DFT results

* H-covered Ge(111) with one adatom bound to each topmost Ge, etch step (*Ge)3GeH + F(g) → (*Ge)3Ge• + HF(g) (F• taking H), 1.25 nm² cell: HSE06-D3(BJ)//r2SCAN+rVV10 (remark: not checked against measurements; a state is metallic, and so sensitive to the k-mesh; its electronic state is in doubt) reaction energy (from the separated reactants to the adsorbed products, before desorption) -2.76 eV, desorption energy of the gaseous product -0.02 eV
* CH<sub>3</sub>CH* → CH<sub>2</sub>CH* + H* on Si/Ti-terminated Ti<sub>5</sub>Si<sub>3</sub>(0001): r2SCAN+rVV10//rev-vdW-DF2 (remark: not checked against measurements; run without spin, with rev-vdW-DF2's change with spin added; the program warned about an electronic state) reaction energy (each species adsorbed separately) -1.13 eV
* dissociation of adsorbed CH<sub>3</sub>OH into adsorbed CH<sub>3</sub>O and H on the Ru(0001) surface precovered with 1.9 MeCp ligands per nm², 1.59 nm² cell: r2SCAN+rVV10//rev-vdW-DF2 (remark: not checked against measurements) reaction energy (each species adsorbed separately) -0.90 eV
* hydrogenated amorphous silicon, with 10% H (modelled as H12Si108), reaction Si-H + NH3 → Si-NH2 + H2 of one molecule with one Si-H bond, at one 1.5 Å bond picked as typical, with the attacked Si bonded to H at 1.50, Si at 2.33, Si at 2.35 and Si at 2.48 Å, and the leaving H to 1 Si: r2SCAN+rVV10 (remark: this method missed its lab check on reaction energies; a learned potential made the glass; some cells of the glass have a lower form) reaction energy (from the free gas and the empty glass, with the by-product removed to the gas, negative if favourable) -0.09 eV
* elementary step HCOOH* → HCOO* + H* on I-covered Mo(110) with 5.3 preadsorbed I atoms per nm², 1.12 nm² cell: rev-vdW-DF2 (remark: not checked against measurements) reaction energy (each species adsorbed separately) -1.13 eV
* a-WO<sub>3</sub>, reaction W-O + NH3 → W-NH2 + H-O of one molecule with one W-O bond, at one 1.69 Å bond picked as typical, with the attacked W bonded to 6 O, and the leaving O to 1 W: r2SCAN+rVV10 (remark: this method missed its lab check on reaction energies; a learned potential made the glass; its cells are open ones, with large voids; the search is unsure in glasses with a metal; the attacked bond doesn't fully break) reaction energy (from the free gas and the empty glass, negative if favourable) 0.08 eV
* reaction cyclo[CCCH2CCHCHCHCH]* → CH2CCHCHCHCHCC* on Al/Cu-terminated θ-CuAl2(101): r2SCAN+rVV10//rev-vdW-DF2 (remark: not checked against measurements) reaction energy (each species adsorbed separately) 0.04 eV
* (2×1)-reconstructed Si(100) surface with each dimer atom capped by a single F, etch step (*Si)2(*SiF)SiF → the surface without it + SiF2(g) (SiF2 leaving, with its neighbour's F; biaxially strained by +2%), 1.23 nm² cell: r2SCAN+rVV10 (remark: not checked against measurements; for the first to leave a perfect terrace) reaction energy (to the adsorbed products, before desorption) 4.77 eV
* the reaction TiF2* → TiF* + F* on Al-terminated γ-TiAl(110) precovered with 17.5 Al per nm², 1.37 nm² cell: rev-vdW-DF2 (remark: this method puts whole depositions too far uphill) reaction energy (each species adsorbed separately) 0.09 eV
* α-cristobalite SiO<sub>2</sub>(101) at a hydroxyl coverage of 4.9 nm⁻² (one OH per silanol Si), reaction O-AlMeCl* + NH2 → O-AlCl(CH2)* + NH3 (hydrogen abstraction by a radical; following O-H* + AlMe2Cl → O-AlMeCl* + CH4; the grafted Al is bonded to one O and one OH of the surface), 1.63 nm² cell: RPBE//r2SCAN+rVV10 (remark: not checked against measurements) reaction energy (from the separated reactants to the separated products) -0.35 eV, reaction energy (from the separated reactants to the adsorbed products, before desorption) -0.34 eV, desorption energy of the gaseous product -0.01 eV
* α-AlF<sub>3</sub>(01-12) with one extra AlF<sub>3</sub> formula unit, ligand transfer F* + Al(CH3)3 → CH3* + AlF(CH3)2, which hands CH3 to the added Al atom (originally bonded to 5 F; already with 2 CH3 in place of as many F), 1.92 nm² cell: ωB97M-V//r2SCAN+rVV10 (remark: not checked against measurements; other bonds change too) reaction energy (from the separated reactants to the adsorbed products, before desorption) -1.11 eV
* the reaction CO2* → CO* + O* on Rh(211) precovered with 9.4 CO per nm², 1.07 nm² cell: rev-vdW-DF2 (remark: not checked against measurements) reaction energy (each species adsorbed separately) 0.34 eV